DFT results

Hf3Ru2Pt (P4/mmm) by PET-OMat-S (machine-learned potential) -> bulk modulus K 185 GPa
ordered Sn0.5Ge2.5N4 (F-43m) by PET-MAD-S 1.6 (machine-learned potential) -> lowest zone-centre optic mode frequency (negative when imaginary) 152.5 1/cm, direction-averaged lattice contribution to the thermal conductivity at 300 K 29.81 W/m-K, directionally averaged lattice thermal conductivity at 300 K without isotope scattering 31.53 W/m-K
Zr2CO (P4/mmm) by AM05 -> mean density of states in a window of roughly ±0.4 eV centred on EF 0.350 states/eV per atom, highest zone-center phonon frequency of the computed cell 554.8 1/cm
Al3GaO4 (P1) by RPA@r2SCAN -> enthalpy of mixing ΔH_mix from the Imm2 end members GaO and AlO -21.57 meV atom⁻¹
LaInSe2 (R3m) by HSE06 -> volume per atom 32.4 Å3/atom
ZrNbSn (I4/mmm), biaxially strained by +2% in the (110) plane by LDA -> volume per atom 21.0 Å3/atom
ordered Ba0.5Sr0.5CaOS (P3m1) by PBEsol (remark: doubtful) -> hole eff. mass (directional harmonic avg.) 2.910 m₀
BiSeBr (P6_3mc), biaxially strained by +1.5% in the (0001) plane by rVV10 -> total energy per atom referenced to zero strain 2.596 meV atom⁻¹, average in-plane stress (σxx + σyy)/2 (tensile > 0) 0.846 GPa